First-principles data

Within r2SCAN, half-Heusler GdPdBi is found to have a formation enthalpy of -1.02 eV per atom.